First-principles data

## the reaction SiH2Cl2* → SiH2Cl* + Cl* on Si-terminated MnP-type RhSi(011) (axes b < a < c) precovered with 12.6 Si per nm², 1.58 nm² cell
rev-vdW-DF2 results
remark: the search may have missed a lower arrangement of the layer
stretched Cl-Si bond length in the TS geometry (bond breaking): 2.20 Å
magnitude of the imaginary frequency at the transition state in the rigid-slab approximation: 99 cm⁻¹
net adsorbate charge at the transition state from Bader analysis: -0.37 e
change in forward activation energy on including zero-point energy: -0.03 eV

## slab of Ge(111) whose top-layer atoms are each capped with one H, etch step (*Ge)3GeH + F2(g) → (*Ge)2GeHF + *GeF (F2 breaking the Ge-Ge back bond), A_cell = 1.25 nm²
RPBE//r2SCAN+rVV10 results
remark: not checked against measurements
energy change on forming the product from the separated reactants: -4.43 eV

## amorphous indium gallium zinc oxide with an atomic ratio of In:Ga:Zn = 1:4:1, O atom (neighbours Ga at 1.87 Å (which has 4 O), In at 2.11 Å (5 O), In at 2.22 Å (5 O); 2.62 Å from the defect) at an O vacancy holding one H (charge +1; as H on metal; the missing O was bonded to 1 In and 2 Ga; nearest metals Ga at 1.8 Å, Ga at 1.9 Å, In at 2.4 Å, Ga at 3.2 Å and Ga at 3.5 Å)
HSE06 on r2SCAN geometries results
remark: such values missed their lab check; a learned potential made the glass; the sign means little, as η is near 1
nuclear quadrupole coupling constant C_Q of ¹⁷O: 5.81 MHz
electric field gradient asymmetry parameter: 0.90

## GaN, cadmium at the gallium position adjacent to silicon at the gallium position (Cd_{Ga}–Si_{Ga}), charge +1, spin 1/2, about C1 symmetry, nucleus: Cd with 4 N at 2.13 to 2.27 Å, part of the defect, 2.27 Å from the atom with the most spin
DD-PBE0 on HSE06 geometries results
remark: the isotropic part lacks core polarization
isotropic part of the hyperfine interaction with cadmium-111: 394 MHz
b(¹¹¹Cd) [A∥ = a + 2b]: -45.2 MHz